We ran HSE12 on NaHgSe(010) (C2/m) (d_slab = 8.0 Å) and found that its calculated band gap is 2.91 eV.
When Hf5In (P-62m) is calculated with HSE12, the calculated band gap is 0.00 eV.
When Sr2SiGeF2 (Cm) is calculated with PBEsol, the calculated band gap is 0.67 eV.
When MoRu2Ni2(110) (I4mm) (d_slab = 7.4 Å) is calculated with v2-sregTM, the calculated band gap is 0.00 eV.
When In4PAs3(010) (Cm) (d_slab = 6.4 Å) is calculated with HSE06, the calculated band gap is 1.09 eV.
We ran HISS+SOC on a (010)-cut slab of Rb2AgNbS4 (thickness of about 14 Å, with substitution of the outermost S by Se) and found that its calculated band gap is 2.63 eV.
When Hf2TiN (Immm) is calculated with r²SCAN, the calculated band gap is 0.00 eV.
When PtCu (Pm-3m) is calculated with WC, the calculated band gap is 0.00 eV.
We ran HSE06 on Cd3ZnS2Te2(11-20) (P3m1) (d_slab = 4.3 Å) and found that its calculated band gap is 3.27 eV.
We ran N12-SX on Y4Sb2PBi (P4/mmm) and found that its calculated band gap is 0.00 eV.
When ScZr5Zn4(110) (P4/mmm) (d_slab = 4.6 Å) is calculated with HSE06, the calculated band gap is 0.00 eV.
We ran HISS+SOC on stannite Ag2CdGeSe4(100) (d_slab = 11.7 Å) and found that its calculated band gap is 1.84 eV.